surface reaction CCHCCHO* + O* ⟶ CCHCCO* + OH* on the Ru(10-11) slab | rev-vdW-DF2 | C-H distance in the transition state (breaking bond) 1.50 Å | H-O distance in the transition state (forming bond) 1.23 Å | magnitude of the transition state's imaginary frequency (rigid slab) 1629 cm-1 | net Bader charge on the adsorbate in the transition state -1.88 e | zero-point correction to the forward barrier -0.19 eV